isolated neutral As–Y diatomic system, lowest electronic state found, the interaction energy over the bare nuclei's repulsion; scalar-relativistic r²SCAN (remark: not checked against measurements); Coulomb screening factor for atoms 0.7 Å apart 0.0236; Coulomb screening factor for atoms 0.8 Å apart 0.0164; Coulomb screening factor for atoms 0.9 Å apart 0.0118; Coulomb screening factor for atoms 1 Å apart 0.00858; Coulomb screening factor for atoms 1.1 Å apart 0.00626; Coulomb screening factor for atoms 1.2 Å apart 0.00452
isolated neutral Ti–Co diatomic system, lowest electronic state found, the interaction energy over the bare nuclei's repulsion; scalar-relativistic r²SCAN (remark: not checked against measurements; r2SCAN's free Ti atom has a configuration that isn't the lowest in CCSD(T); r2SCAN's free Co atom has a configuration that isn't the lowest in CCSD(T)); Coulomb screening factor for atoms 1.4 Å apart 0.000236; Coulomb screening factor for atoms 1.5 Å apart -0.000156; Coulomb screening factor for atoms 1.6 Å apart -0.000368
isolated neutral Mg–Nb diatomic system, lowest electronic state found, the interaction energy over the bare nuclei's repulsion; scalar-relativistic r²SCAN (remark: not checked against measurements); Coulomb screening factor for atoms 1.8 Å apart 0.00115; Coulomb screening factor for atoms 2 Å apart 0.000514; Coulomb screening factor for atoms 2.2 Å apart 0.000137; Coulomb screening factor for atoms 2.4 Å apart -7.19e-05; Coulomb screening factor for atoms 2.6 Å apart -0.000171
an isolated pair of neutral Sn and Au atoms, lowest electronic state found, the interaction energy over the bare nuclei's repulsion; scalar-relativistic r²SCAN (remark: not checked against measurements); Coulomb screening factor for atoms 1.5 Å apart 0.000927; Coulomb screening factor for atoms 1.6 Å apart 0.000602; Coulomb screening factor for atoms 1.8 Å apart 0.000207; Coulomb screening factor for atoms 2 Å apart 1.12e-05; Coulomb screening factor for atoms 2.2 Å apart -8.2e-05; Coulomb screening factor for atoms 2.4 Å apart -0.000122
isolated neutral C–V diatomic system, lowest electronic state found, the interaction energy over the bare nuclei's repulsion; scalar-relativistic r²SCAN (remark: not checked against measurements; r2SCAN's free V atom has a configuration that isn't the lowest in CCSD(T)); Coulomb screening factor for atoms 0.6 Å apart 0.0570; Coulomb screening factor for atoms 0.7 Å apart 0.0362; Coulomb screening factor for atoms 0.8 Å apart 0.0224; Coulomb screening factor for atoms 0.9 Å apart 0.0136; Coulomb screening factor for atoms 1 Å apart 0.00758; Coulomb screening factor for atoms 1.1 Å apart 0.00361
isolated neutral N–Mo diatomic system, lowest electronic state found, the interaction energy over the bare nuclei's repulsion; scalar-relativistic r²SCAN (remark: not checked against measurements); Coulomb screening factor for atoms 0.45 Å apart 0.0876; Coulomb screening factor for atoms 0.5 Å apart 0.0723; Coulomb screening factor for atoms 0.6 Å apart 0.0495; Coulomb screening factor for atoms 0.7 Å apart 0.0330; Coulomb screening factor for atoms 0.8 Å apart 0.0210; Coulomb screening factor for atoms 0.9 Å apart 0.0129
isolated neutral C–O diatomic system, lowest electronic state found, the interaction energy over the bare nuclei's repulsion; scalar-relativistic r²SCAN (remark: not checked against measurements); Coulomb screening factor for atoms 0.6 Å apart 0.0547; Coulomb screening factor for atoms 0.7 Å apart 0.0244; Coulomb screening factor for atoms 0.8 Å apart 0.00476; Coulomb screening factor for atoms 0.9 Å apart -0.00726; Coulomb screening factor for atoms 1 Å apart -0.0141
isolated neutral Mo–I diatomic system, lowest electronic state found, the interaction energy over the bare nuclei's repulsion; scalar-relativistic r²SCAN (remark: not checked against measurements); Coulomb screening factor for atoms 0.35 Å apart 0.0936; Coulomb screening factor for atoms 0.4 Å apart 0.0736; Coulomb screening factor for atoms 0.45 Å apart 0.0596; Coulomb screening factor for atoms 0.5 Å apart 0.0493; Coulomb screening factor for atoms 0.6 Å apart 0.0340; Coulomb screening factor for atoms 0.7 Å apart 0.0230
an isolated pair of neutral Ar and Tc atoms, lowest electronic state found, the interaction energy over the bare nuclei's repulsion; scalar-relativistic r²SCAN (remark: not checked against measurements); Coulomb screening factor for atoms 0.6 Å apart 0.0436; Coulomb screening factor for atoms 0.7 Å apart 0.0311; Coulomb screening factor for atoms 0.8 Å apart 0.0220
isolated neutral Sb–Hg diatomic system, lowest electronic state found, the interaction energy over the bare nuclei's repulsion; scalar-relativistic r²SCAN (remark: not checked against measurements); Coulomb screening factor for atoms 0.4 Å apart 0.0599; Coulomb screening factor for atoms 0.45 Å apart 0.0471; Coulomb screening factor for atoms 0.5 Å apart 0.0379; Coulomb screening factor for atoms 0.6 Å apart 0.0256; Coulomb screening factor for atoms 0.7 Å apart 0.0173; Coulomb screening factor for atoms 0.8 Å apart 0.0119
isolated neutral Li–Si diatomic system, lowest electronic state found, the interaction energy over the bare nuclei's repulsion; scalar-relativistic r²SCAN (remark: not checked against measurements); Coulomb screening factor for atoms 0.25 Å apart 0.288; Coulomb screening factor for atoms 0.3 Å apart 0.248; Coulomb screening factor for atoms 0.35 Å apart 0.214; Coulomb screening factor for atoms 0.4 Å apart 0.183; Coulomb screening factor for atoms 0.45 Å apart 0.154; Coulomb screening factor for atoms 0.5 Å apart 0.129
isolated neutral I–Xe diatomic system, lowest electronic state found, the interaction energy over the bare nuclei's repulsion; scalar-relativistic r²SCAN (remark: not checked against measurements); Coulomb screening factor for atoms 1.4 Å apart 0.00283; Coulomb screening factor for atoms 1.5 Å apart 0.00218; Coulomb screening factor for atoms 1.6 Å apart 0.00167; Coulomb screening factor for atoms 1.8 Å apart 0.000992; Coulomb screening factor for atoms 2 Å apart 0.000572; Coulomb screening factor for atoms 2.2 Å apart 0.000320
an isolated pair of neutral Li and Ni atoms, lowest electronic state found, the interaction energy over the bare nuclei's repulsion; scalar-relativistic r²SCAN (remark: not checked against measurements); Coulomb screening factor for atoms 1.3 Å apart 0.00302; Coulomb screening factor for atoms 1.4 Å apart 0.00184; Coulomb screening factor for atoms 1.5 Å apart 0.000634; Coulomb screening factor for atoms 1.6 Å apart -0.000348; Coulomb screening factor for atoms 1.8 Å apart -0.00180
isolated neutral Li–Rh diatomic system, lowest electronic state found, the interaction energy over the bare nuclei's repulsion; scalar-relativistic r²SCAN (remark: not checked against measurements); Coulomb screening factor for atoms 1.4 Å apart 0.00196; Coulomb screening factor for atoms 1.5 Å apart 0.00106; Coulomb screening factor for atoms 1.6 Å apart 0.000368; Coulomb screening factor for atoms 1.8 Å apart -0.000691; Coulomb screening factor for atoms 2 Å apart -0.00145
isolated neutral Y–I diatomic system, lowest electronic state found, the interaction energy over the bare nuclei's repulsion; scalar-relativistic r²SCAN (remark: not checked against measurements); Coulomb screening factor for atoms 0.8 Å apart 0.0166; Coulomb screening factor for atoms 0.9 Å apart 0.0119; Coulomb screening factor for atoms 1 Å apart 0.00878; Coulomb screening factor for atoms 1.1 Å apart 0.00662; Coulomb screening factor for atoms 1.2 Å apart 0.00501; Coulomb screening factor for atoms 1.3 Å apart 0.00378
isolated neutral Al–Os diatomic system, lowest electronic state found, the interaction energy over the bare nuclei's repulsion; scalar-relativistic r²SCAN (remark: not checked against measurements; lacks spin-orbit coupling, which matters here); Coulomb screening factor for atoms 1.5 Å apart 0.00111; Coulomb screening factor for atoms 1.6 Å apart 0.000649; Coulomb screening factor for atoms 1.8 Å apart 1.4e-05; Coulomb screening factor for atoms 2 Å apart -0.000304; Coulomb screening factor for atoms 2.2 Å apart -0.000464
an isolated pair of neutral Xe and Re atoms, lowest electronic state found, the interaction energy over the bare nuclei's repulsion; scalar-relativistic r²SCAN (remark: not checked against measurements); Coulomb screening factor for atoms 0.4 Å apart 0.0591; Coulomb screening factor for atoms 0.45 Å apart 0.0461; Coulomb screening factor for atoms 0.5 Å apart 0.0368; Coulomb screening factor for atoms 0.6 Å apart 0.0244; Coulomb screening factor for atoms 0.7 Å apart 0.0164; Coulomb screening factor for atoms 0.8 Å apart 0.0112
isolated neutral Ga–Hf diatomic system, lowest electronic state found, the interaction energy over the bare nuclei's repulsion; scalar-relativistic r²SCAN (remark: not checked against measurements); Coulomb screening factor for atoms 0.8 Å apart 0.0110; Coulomb screening factor for atoms 0.9 Å apart 0.00747
an isolated pair of neutral Y and Zr atoms, lowest electronic state found, the interaction energy over the bare nuclei's repulsion; scalar-relativistic r²SCAN (remark: not checked against measurements; r2SCAN's free Zr atom has a configuration that isn't the lowest in CCSD(T)); Coulomb screening factor for atoms 1.1 Å apart 0.00640; Coulomb screening factor for atoms 1.2 Å apart 0.00452; Coulomb screening factor for atoms 1.3 Å apart 0.00318; Coulomb screening factor for atoms 1.4 Å apart 0.00221; Coulomb screening factor for atoms 1.5 Å apart 0.00150; Coulomb screening factor for atoms 1.6 Å apart 0.000984
isolated neutral Cl–Ir diatomic system, lowest electronic state found, the interaction energy over the bare nuclei's repulsion; scalar-relativistic r²SCAN (remark: not checked against measurements; lacks spin-orbit coupling, which matters here); Coulomb screening factor for atoms 1.6 Å apart 0.000261; Coulomb screening factor for atoms 1.8 Å apart -0.000179; Coulomb screening factor for atoms 2 Å apart -0.000361
isolated neutral Sn–Re diatomic system, lowest electronic state found, the interaction energy over the bare nuclei's repulsion; scalar-relativistic r²SCAN (remark: not checked against measurements; lacks spin-orbit coupling, which matters here); Coulomb screening factor for atoms 1.8 Å apart 0.000256; Coulomb screening factor for atoms 2 Å apart 3.63e-05; Coulomb screening factor for atoms 2.2 Å apart -7.18e-05; Coulomb screening factor for atoms 2.4 Å apart -0.000117
isolated neutral Cl–Sc diatomic system, lowest electronic state found, the interaction energy over the bare nuclei's repulsion; scalar-relativistic r²SCAN (remark: not checked against measurements); Coulomb screening factor for atoms 0.45 Å apart 0.0941; Coulomb screening factor for atoms 0.5 Å apart 0.0786; Coulomb screening factor for atoms 0.6 Å apart 0.0570; Coulomb screening factor for atoms 0.7 Å apart 0.0428; Coulomb screening factor for atoms 0.8 Å apart 0.0308; Coulomb screening factor for atoms 0.9 Å apart 0.0215
isolated neutral K–W diatomic system, lowest electronic state found, the interaction energy over the bare nuclei's repulsion; scalar-relativistic r²SCAN (remark: not checked against measurements); Coulomb screening factor for atoms 0.7 Å apart 0.0210; Coulomb screening factor for atoms 0.8 Å apart 0.0145; Coulomb screening factor for atoms 0.9 Å apart 0.0101
system of two uncharged Cu atoms in free space, lowest electronic state found, the interaction energy over the bare nuclei's repulsion; scalar-relativistic r²SCAN (remark: not checked against measurements); Coulomb screening factor for atoms 0.6 Å apart 0.0340; Coulomb screening factor for atoms 0.7 Å apart 0.0235; Coulomb screening factor for atoms 0.8 Å apart 0.0161; Coulomb screening factor for atoms 0.9 Å apart 0.0108; Coulomb screening factor for atoms 1 Å apart 0.00723; Coulomb screening factor for atoms 1.1 Å apart 0.00484
an isolated pair of neutral Ag and Hg atoms, lowest electronic state found, the interaction energy over the bare nuclei's repulsion; scalar-relativistic r²SCAN (remark: not checked against measurements); Coulomb screening factor for atoms 1.5 Å apart 0.00105; Coulomb screening factor for atoms 1.6 Å apart 0.000721; Coulomb screening factor for atoms 1.8 Å apart 0.000324; Coulomb screening factor for atoms 2 Å apart 0.000129; Coulomb screening factor for atoms 2.2 Å apart 3.69e-05; Coulomb screening factor for atoms 2.4 Å apart -3.05e-06
isolated neutral Te–La diatomic system, lowest electronic state found, the interaction energy over the bare nuclei's repulsion; scalar-relativistic r²SCAN (remark: not checked against measurements); Coulomb screening factor for atoms 0.35 Å apart 0.0855; Coulomb screening factor for atoms 0.4 Å apart 0.0678; Coulomb screening factor for atoms 0.45 Å apart 0.0545; Coulomb screening factor for atoms 0.5 Å apart 0.0442; Coulomb screening factor for atoms 0.6 Å apart 0.0290; Coulomb screening factor for atoms 0.7 Å apart 0.0204
an isolated pair of neutral Ar and Ca atoms, lowest electronic state found, the interaction energy over the bare nuclei's repulsion; scalar-relativistic r²SCAN (remark: not checked against measurements); Coulomb screening factor for atoms 0.2 Å apart 0.274; Coulomb screening factor for atoms 0.25 Å apart 0.220; Coulomb screening factor for atoms 0.3 Å apart 0.178; Coulomb screening factor for atoms 0.35 Å apart 0.142; Coulomb screening factor for atoms 0.4 Å apart 0.116; Coulomb screening factor for atoms 0.45 Å apart 0.0958
isolated neutral Rb–Cs diatomic system, lowest electronic state found, the interaction energy over the bare nuclei's repulsion; scalar-relativistic r²SCAN (remark: not checked against measurements); Coulomb screening factor for atoms 0.35 Å apart 0.0954; Coulomb screening factor for atoms 0.4 Å apart 0.0748; Coulomb screening factor for atoms 0.45 Å apart 0.0599; Coulomb screening factor for atoms 0.5 Å apart 0.0493; Coulomb screening factor for atoms 0.6 Å apart 0.0346; Coulomb screening factor for atoms 0.7 Å apart 0.0241
system of two uncharged Zr atoms in free space, lowest electronic state found, the interaction energy over the bare nuclei's repulsion; scalar-relativistic r²SCAN (remark: not checked against measurements; r2SCAN's free Zr atom has a configuration that isn't the lowest in CCSD(T)); Coulomb screening factor for atoms 1 Å apart 0.00853; Coulomb screening factor for atoms 1.1 Å apart 0.00591; Coulomb screening factor for atoms 1.2 Å apart 0.00409; Coulomb screening factor for atoms 1.3 Å apart 0.00277; Coulomb screening factor for atoms 1.4 Å apart 0.00180; Coulomb screening factor for atoms 1.5 Å apart 0.00112
an isolated pair of neutral He and Kr atoms, lowest electronic state found, the interaction energy over the bare nuclei's repulsion; scalar-relativistic r²SCAN (remark: this method missed its lab check on noble gases' repulsion below 80 eV); Coulomb screening factor for atoms 0.3 Å apart 0.182; Coulomb screening factor for atoms 0.35 Å apart 0.152; Coulomb screening factor for atoms 0.4 Å apart 0.130; Coulomb screening factor for atoms 0.45 Å apart 0.111; Coulomb screening factor for atoms 0.5 Å apart 0.0939; Coulomb screening factor for atoms 0.6 Å apart 0.0675
isolated neutral Li–Ga diatomic system, lowest electronic state found, the interaction energy over the bare nuclei's repulsion; scalar-relativistic r²SCAN (remark: not checked against measurements); Coulomb screening factor for atoms 0.7 Å apart 0.0394; Coulomb screening factor for atoms 0.8 Å apart 0.0277; Coulomb screening factor for atoms 0.9 Å apart 0.0199; Coulomb screening factor for atoms 1 Å apart 0.0147; Coulomb screening factor for atoms 1.1 Å apart 0.0110; Coulomb screening factor for atoms 1.2 Å apart 0.00836
isolated neutral Mn–Ba diatomic system, lowest electronic state found, the interaction energy over the bare nuclei's repulsion; scalar-relativistic r²SCAN (remark: not checked against measurements); Coulomb screening factor for atoms 1.3 Å apart 0.00253; Coulomb screening factor for atoms 1.4 Å apart 0.00173; Coulomb screening factor for atoms 1.5 Å apart 0.00117; Coulomb screening factor for atoms 1.6 Å apart 0.000791; Coulomb screening factor for atoms 1.8 Å apart 0.000331; Coulomb screening factor for atoms 2 Å apart 0.000115